Computed values

ordered Hf0.5Zr0.5N in No. 141 by PET-OMat-S (machine-learned potential) → bulk modulus K 244 GPa
ordered Sn0.5Ge0.5O2 in No. 47 by MACE-MPA-0 (machine-learned potential) → bulk modulus K 188 GPa